According to optB88-vdW on rev-vdW-DF2 geometries, an ordered monolayer of the alcohol C12H26O (R-OH → RO* + ½ H2, R = dodecyl) on pristine TiN(100) (remark: this kind of calculation missed its lab check) has a packing density with the lowest energy per molecule (out of 3.2, 3.74 and 4.48) of 3.74 molecules/nm².
At the harmonic transition-state theory on optB88-vdW//rev-vdW-DF2 level, the elementary reaction cyclo[CH(CH3)CH2CH2CH2CH2]_ads → cyclo[C(CH3)CH2CH2CH2CH2]_ads + H_ads over Si-terminated ZrSi2(021) (axis setting c < a < b) (remark: the same calculation in rev-vdW-DF2 missed its lab check on barriers) shows a log10 of the forward rate constant in s⁻¹ (200 °C) of 2.6, a log10 of the forward rate constant in s⁻¹ (300 °C) of 4.4, a log10 of the forward rate constant in s⁻¹ (400 °C) of 5.7, a log10 of the backward rate constant in s⁻¹ (300 °C, per site at unit coverages) of 1.1 and a log10 of the reaction probability per collision from the gas (300 °C) of -7.0.